DFT results

* La1 Mo1 N3 (Ama2, no. 40), on the lattice of YMoN3: DFT-HSE06 lowest q = 0 optical phonon frequency ν_opt (minus sign if imaginary) 35.04 cm-1
* calcium scandate (Fd3̄m, no. 227): r2SCAN+D3(BJ) (remark: without LO-TO splitting) highest phonon wavenumber at q = 0 (without LO–TO splitting) 644 cm-1